Computed values

formula; symmetry; system; theory; outward displacement from the bulk position normal to the vicinal surface [angstrom]; average bond length change relative to bulk [%]; centre of the occupied d band (ε_d − E_F) [eV]
Mo (molybdenum); Im-3m; [01-1] step (for a miscut toward (111)) on the (211) surface, unreconstructed, one layer high, from the vicinal (322) surface with terraces 9.0 Å wide, for the Mo atom with 7 neighbours within 3.25 Å; DFT (PBEsol); -0.27; -4.6; -2.12